Formula  System  Functional  Remark  Adsorption energy (negative if bound) [eV]
H$_2$ adsorbate on the (101) surface of α-cristobalite SiO$_2$ with a single silanol coverage of 4.9 per nm²  non-dissociative adsorption, θ = 0.61 nm⁻²  r2SCAN+rVV10  this method missed its lab check  -0.07